DFT results

Sn3PtS6Se2 (P3m1); r2SCAN+D3(BJ) (remark: without LO-TO splitting); ω_max(Γ): 360 cm^-1
CdCaC4N4S4 (C2); PBEsol (remark: without LO-TO splitting); ω_max(Γ): 2016 cm^-1